Computed values

Within HSE06, BaCaAu2Ag2 [P-3m1] is found to have a single-crystal elastic constant C33 of 56.28 GPa, a single-crystal elastic constant C44 of 16.92 GPa, a Voigt-Reuss-Hill Poisson ratio ν_VRH of 0.326, a polycrystalline longitudinal elastic wave velocity vl of 2.926 km s⁻¹, an aggregate shear-wave velocity VS of 1.487 km s⁻¹ and a θD from elastic constants of 166.5 K.
Within PBEsol, TiWCu [P4/nmm, no. 129] is found to have a single-crystal elastic constant C33 of 314.2 GPa, a single-crystal elastic constant C44 of 85.22 GPa, an orientationally averaged unscreened plasma frequency of 4.492 eV, an intraband plasma energy for polarisation parallel to the basal plane of 4.888 eV, an intraband plasma energy for polarisation parallel to the c axis of 3.570 eV and a directionally averaged resistivity–mean free path product of 11.37 10⁻¹⁶ Ω m².
YRuAl [P-62m, no. 189] was studied in PBEsol, where its single-crystal elastic constant C33 equals 157.4 GPa, its single-crystal elastic constant C44 equals 57.41 GPa, its Voigt-Reuss-Hill Poisson ratio ν_VRH equals 0.344, its polycrystalline longitudinal elastic wave velocity vl equals 5.175 km s⁻¹, its aggregate shear-wave velocity VS equals 2.526 km s⁻¹ and its θD from elastic constants equals 319.9 K.
Within rVV10, InPbS3 [P-31m, no. 162] is found to have a single-crystal elastic constant C33 of 29.63 GPa, a single-crystal elastic constant C44 of 4.80 GPa and a Voigt-Reuss-Hill Poisson ratio ν_VRH of 0.333.
Ti2NiSi2 [P4/mbm, no. 127] was studied in HSE06, where its single-crystal elastic constant C33 equals 261.5 GPa, its single-crystal elastic constant C44 equals 139.4 GPa, its Voigt-Reuss-Hill Poisson ratio ν_VRH equals 0.235, its polycrystalline longitudinal elastic wave velocity vl equals 7.991 km s⁻¹, its aggregate shear-wave velocity VS equals 4.700 km s⁻¹ and its θD from elastic constants equals 649.5 K.
Within PBEsol, AuInS2 [R-3m, no. 166] is found to have a single-crystal elastic constant C33 of 246.9 GPa, a single-crystal elastic constant C44 of 5.93 GPa and a Voigt-Reuss-Hill Poisson ratio ν_VRH of 0.395.
LaRh2Zn3 [P6/mmm, no. 191] was studied in PBEsol, where its single-crystal elastic constant C33 equals 220.7 GPa, its single-crystal elastic constant C44 equals 57.14 GPa, its orientationally averaged unscreened plasma frequency equals 4.490 eV, its intraband plasma energy for polarisation parallel to the basal plane equals 3.991 eV, its intraband plasma energy for polarisation parallel to the c axis equals 5.350 eV and its directionally averaged resistivity–mean free path product equals 12.84 10⁻¹⁶ Ω m².
Al5P2AsBi2 [I-4m2, no. 119] was studied in PBEsol, where its single-crystal elastic constant C33 equals 89.57 GPa, its single-crystal elastic constant C44 equals 38.67 GPa, its Voigt-Reuss-Hill Poisson ratio ν_VRH equals 0.283, its polycrystalline longitudinal elastic wave velocity vl equals 4.811 km s⁻¹, its aggregate shear-wave velocity VS equals 2.647 km s⁻¹ and its θD from elastic constants equals 300.3 K.
Ba3La4Se9 [R3, no. 146] was studied in PBEsol, where its single-crystal elastic constant C33 equals 74.60 GPa, its single-crystal elastic constant C44 equals 16.77 GPa, its Voigt-Reuss-Hill Poisson ratio ν_VRH equals 0.346, its polycrystalline longitudinal elastic wave velocity vl equals 3.560 km s⁻¹, its aggregate shear-wave velocity VS equals 1.729 km s⁻¹ and its θD from elastic constants equals 177.2 K.
BaOs2O6 [P-31m] was studied in r2SCAN, where its single-crystal elastic constant C33 equals 89.02 GPa, its single-crystal elastic constant C44 equals 32.93 GPa, its Voigt-Reuss-Hill Poisson ratio ν_VRH equals 0.365, its polycrystalline longitudinal elastic wave velocity vl equals 4.302 km s⁻¹, its aggregate shear-wave velocity VS equals 1.986 km s⁻¹ and its θD from elastic constants equals 268.8 K.
ZrVInC [P-3m1, no. 164] was studied in PBEsol, where its single-crystal elastic constant C33 equals 228.1 GPa, its single-crystal elastic constant C44 equals 90.95 GPa, its Voigt-Reuss-Hill Poisson ratio ν_VRH equals 0.233, its polycrystalline longitudinal elastic wave velocity vl equals 5.909 km s⁻¹, its aggregate shear-wave velocity VS equals 3.486 km s⁻¹ and its θD from elastic constants equals 461.2 K.
Ti2N2O [I4/mmm, no. 139] was studied in PBEsol, where its single-crystal elastic constant C33 equals 256.3 GPa, its single-crystal elastic constant C44 equals 28.43 GPa and its Voigt-Reuss-Hill Poisson ratio ν_VRH equals 0.388.
Within PBEsol, TiHf2CN2 [I4mm, no. 107] is found to have a single-crystal elastic constant C33 of 574.4 GPa, a single-crystal elastic constant C44 of 168.1 GPa, an orientationally averaged unscreened plasma frequency of 6.015 eV, an intraband plasma energy for polarisation parallel to the basal plane of 6.443 eV, an intraband plasma energy for polarisation parallel to the c axis of 5.052 eV and a directionally averaged resistivity–mean free path product of 9.676 10⁻¹⁶ Ω m².
Y2Ti2GeSi [P4mm] was studied in PBEsol, where its single-crystal elastic constant C33 equals 162.3 GPa, its single-crystal elastic constant C44 equals 54.05 GPa, its orientationally averaged unscreened plasma frequency equals 2.439 eV, its intraband plasma energy for polarisation parallel to the basal plane equals 2.713 eV, its intraband plasma energy for polarisation parallel to the c axis equals 1.769 eV and its directionally averaged resistivity–mean free path product equals 18.84 10⁻¹⁶ Ω m².
Within PBEsol, BaPtAl6 [P4/mmm, no. 123] is found to have a single-crystal elastic constant C33 of 147.5 GPa, a single-crystal elastic constant C44 of 50.03 GPa, a Voigt-Reuss-Hill Poisson ratio ν_VRH of 0.245, a polycrystalline longitudinal elastic wave velocity vl of 5.367 km s⁻¹, an aggregate shear-wave velocity VS of 3.119 km s⁻¹ and a θD from elastic constants of 377.6 K.
Within PBE0, TlMgZnBO3Br2 [R3, no. 146] is found to have a single-crystal elastic constant C33 of 32.72 GPa, a single-crystal elastic constant C44 of 6.32 GPa, a Voigt-Reuss-Hill Poisson ratio ν_VRH of 0.330, a polycrystalline longitudinal elastic wave velocity vl of 3.626 km s⁻¹, an aggregate shear-wave velocity VS of 1.825 km s⁻¹ and a θD from elastic constants of 212.5 K.
Hf4CuGa [I422, no. 97] was studied in PBEsol, where its single-crystal elastic constant C33 equals 166.7 GPa, its single-crystal elastic constant C44 equals 39.44 GPa, its Voigt-Reuss-Hill Poisson ratio ν_VRH equals 0.350, its polycrystalline longitudinal elastic wave velocity vl equals 3.807 km s⁻¹, its aggregate shear-wave velocity VS equals 1.829 km s⁻¹ and its θD from elastic constants equals 231.7 K.
YCuOTe [P4/nmm] was studied in PBEsol, where its single-crystal elastic constant C33 equals 106.3 GPa, its single-crystal elastic constant C44 equals 24.02 GPa, its Voigt-Reuss-Hill Poisson ratio ν_VRH equals 0.317, its polycrystalline longitudinal elastic wave velocity vl equals 4.367 km s⁻¹, its aggregate shear-wave velocity VS equals 2.262 km s⁻¹ and its θD from elastic constants equals 287.6 K.
NaAcSeTe [R3m, no. 160] was studied in PBEsol, where its single-crystal elastic constant C33 equals 33.63 GPa, its single-crystal elastic constant C44 equals 15.13 GPa, its Voigt-Reuss-Hill Poisson ratio ν_VRH equals 0.267, its polycrystalline longitudinal elastic wave velocity vl equals 2.948 km s⁻¹, its aggregate shear-wave velocity VS equals 1.662 km s⁻¹ and its θD from elastic constants equals 172.5 K.
Mg2Zn3S4Se [I-4m2] was studied in PBEsol, where its single-crystal elastic constant C33 equals 90.70 GPa, its single-crystal elastic constant C44 equals 29.36 GPa, its Voigt-Reuss-Hill Poisson ratio ν_VRH equals 0.339, its polycrystalline longitudinal elastic wave velocity vl equals 5.274 km s⁻¹, its aggregate shear-wave velocity VS equals 2.605 km s⁻¹ and its θD from elastic constants equals 315.1 K.
Within PBEsol, BaSr2O3 [P-3m1, no. 164] is found to have a single-crystal elastic constant C33 of 153.7 GPa, a single-crystal elastic constant C44 of 53.38 GPa, a Voigt-Reuss-Hill Poisson ratio ν_VRH of 0.259, a polycrystalline longitudinal elastic wave velocity vl of 5.271 km s⁻¹, an aggregate shear-wave velocity VS of 3.005 km s⁻¹ and a θD from elastic constants of 379.2 K.
Within PBEsol, RhCu2Zn3 [P4/mmm, no. 123] is found to have a single-crystal elastic constant C33 of 161.3 GPa, a single-crystal elastic constant C44 of 105.8 GPa, an orientationally averaged unscreened plasma frequency of 6.697 eV, an intraband plasma energy for polarisation parallel to the basal plane of 6.694 eV, an intraband plasma energy for polarisation parallel to the c axis of 6.703 eV and a directionally averaged resistivity–mean free path product of 9.900 10⁻¹⁶ Ω m².
Within PBEsol, ScInAl2N4 [I-4] is found to have a single-crystal elastic constant C33 of 202.6 GPa, a single-crystal elastic constant C44 of 110.1 GPa, a Voigt-Reuss-Hill Poisson ratio ν_VRH of 0.316, a polycrystalline longitudinal elastic wave velocity vl of 7.652 km s⁻¹, an aggregate shear-wave velocity VS of 3.967 km s⁻¹ and a θD from elastic constants of 570.3 K.
Zr4TiIn [P4/mmm] was studied in PBEsol, where its single-crystal elastic constant C33 equals 134.9 GPa, its single-crystal elastic constant C44 equals 45.72 GPa, its Voigt-Reuss-Hill Poisson ratio ν_VRH equals 0.342, its polycrystalline longitudinal elastic wave velocity vl equals 4.631 km s⁻¹, its aggregate shear-wave velocity VS equals 2.267 km s⁻¹ and its θD from elastic constants equals 274.3 K.
Sc2CuGa3 [P3m1, no. 156] was studied in PBEsol, where its single-crystal elastic constant C33 equals 147.8 GPa, its single-crystal elastic constant C44 equals 80.27 GPa, its Voigt-Reuss-Hill Poisson ratio ν_VRH equals 0.212, its polycrystalline longitudinal elastic wave velocity vl equals 5.586 km s⁻¹, its aggregate shear-wave velocity VS equals 3.377 km s⁻¹ and its θD from elastic constants equals 434.2 K.
Within PBE0, Rb2CaF4 [I4/mmm, no. 139] is found to have a single-crystal elastic constant C33 of 69.76 GPa, a single-crystal elastic constant C44 of 14.06 GPa, a Voigt-Reuss-Hill Poisson ratio ν_VRH of 0.284, a polycrystalline longitudinal elastic wave velocity vl of 4.287 km s⁻¹, an aggregate shear-wave velocity VS of 2.356 km s⁻¹ and a θD from elastic constants of 288.1 K.
Within rVV10, Ge2Sc2Se5 [R3m, no. 160] is found to have a single-crystal elastic constant C33 of 38.43 GPa, a single-crystal elastic constant C44 of 11.68 GPa and a Voigt-Reuss-Hill Poisson ratio ν_VRH of 0.270.
Within HSE06, Rh5Cd [P4/mmm, no. 123] is found to have a single-crystal elastic constant C33 of 338.2 GPa, a single-crystal elastic constant C44 of 119.0 GPa, a Voigt-Reuss-Hill Poisson ratio ν_VRH of 0.289, a polycrystalline longitudinal elastic wave velocity vl of 5.585 km s⁻¹, an aggregate shear-wave velocity VS of 3.042 km s⁻¹ and a θD from elastic constants of 415.3 K.
Ca2LaP2 [R-3m] was studied in rVV10, where its single-crystal elastic constant C33 equals 37.85 GPa, its single-crystal elastic constant C44 equals 2.93 GPa and its Voigt-Reuss-Hill Poisson ratio ν_VRH equals 0.327.
HfZr4Ga [P4/mmm] was studied in PBEsol, where its single-crystal elastic constant C33 equals 135.9 GPa, its single-crystal elastic constant C44 equals 47.91 GPa, its orientationally averaged unscreened plasma frequency equals 4.329 eV, its intraband plasma energy for polarisation parallel to the basal plane equals 4.844 eV, its directionally averaged resistivity–mean free path product equals 10.63 10⁻¹⁶ Ω m² and its bulk resistivity × MFP, basal plane equals 8.271 10⁻¹⁶ Ω m².
Within PBEsol, Ti2VMoN4 [P-6m2, no. 187] is found to have a single-crystal elastic constant C33 of 762.0 GPa, a single-crystal elastic constant C44 of 227.7 GPa, a Voigt-Reuss-Hill Poisson ratio ν_VRH of 0.223, a polycrystalline longitudinal elastic wave velocity vl of 9.615 km s⁻¹, an aggregate shear-wave velocity VS of 5.739 km s⁻¹ and a θD from elastic constants of 899.5 K.
Within PBEsol, Y2Pt3Zn [R-3m, no. 166] is found to have a single-crystal elastic constant C33 of 265.5 GPa, a single-crystal elastic constant C44 of 38.33 GPa, an orientationally averaged unscreened plasma frequency of 4.014 eV, an intraband plasma energy for polarisation parallel to the basal plane of 3.383 eV, an intraband plasma energy for polarisation parallel to the c axis of 5.044 eV and a directionally averaged resistivity–mean free path product of 15.79 10⁻¹⁶ Ω m².